- cubic ScCu4In in F-43m, uniaxial [001] strain of +2.4%: r²SCAN+rVV10 calculated E_gap 0.00 eV
- monoclinic ordered TiS0.5Se1.5 in Pm: BEEF-vdW calculated E_gap 0.00 eV
- tetragonal Ce4Mn4SiGe3 in I4mm: HSEsol calculated E_gap 0.00 eV
- tetragonal SnSi5 in I-4m2: SCAN0 calculated E_gap 1.74 eV
- Mg2SiGeSe6 in R3: LAK calculated E_gap 0.86 eV
- monoclinic MoTeSe in Cm: evGW0@r²SCAN calculated E_gap 1.23 eV
- orthorhombic ordered Ti0.5Zr1.5Ga in Fmm2, in the HfZr3Ga2 lattice: HSE06 calculated E_gap 0.00 eV
- Cs4TlI4Cl in I4, +1.6% uniaxial strain along [100]: DD-RSH-CAM calculated E_gap 6.17 eV